Calculated properties

- the reaction N2H4* + O* → NH2NH* + OH* on Ru(10-11): rev-vdW-DF2 (remark: not checked against measurements) reaction energy (each species adsorbed separately) -0.29 eV
- the reaction MoO(CH3)Cl2* → MoOCl2* + CH3* on Mo(110): r2SCAN+rVV10//rev-vdW-DF2 (remark: this method puts whole depositions too far uphill; a bond is so stretched that an adsorbate may be little more than its pieces) reaction energy (each species adsorbed separately) -0.46 eV